At the RPBE//r2SCAN+rVV10 level, the etch step (*O)3Si(OH) + COF2(g) → (*O)3SiF + COF(OH)(g) (COF2 replacing OH) on amorphous SiO2 with 4.1 OH per nm² (at a site where one Si atom starts bonded to O at 1.59, O at 1.61, O at 1.64, O at 1.65 Å, 1.45 nm² cell) (remark: r2SCAN+rVV10 missed its lab check on barriers; one patch of a glass that a learned potential made; one site of one small amorphous model; the surface is metastable, as it has a lower form) shows an E$_{a}$ from the adsorbed state of 1.71 eV, an energy of the transition state relative to the isolated reactants of 1.67 eV and a reverse barrier from the adsorbed products of 2.39 eV.

According to rev-vdW-DF2 with HSE06 band edges, Zn on In's site in InAl7N8 in Cm (an ordered alloy, with the pure elements as reservoirs) (remark: not checked against measurements) has a ΔH$_{f}$ (E$_{F}$ = E$_{VBM}$ + E$_{g}$/2) of -0.23 eV and a favoured charge state with the Fermi energy at the middle of the band gap of -1 e.

According to PBE0-D3(BJ)//ωB97X-D3(BJ), gaseous Mo(O)Et (name: ethyloxomolybdenum) (remark: not checked against measurements) has a vertical ionisation energy (VIE) of 7.33 eV and an EA (vertical) of 0.51 eV.

At the r2SCAN with semicore states level, an O atom (bonded to 1 Ga and 3 Zn at 1.85 to 2.09 Å) in amorphous phase of InGaZnO$_{4}$ (3 K/ps quench) (defect-free, quenched sample 4) (remark: such values missed their lab check; a learned potential made the glass) shows a ¹⁷O quadrupolar coupling constant C_Q of -3.13 MHz.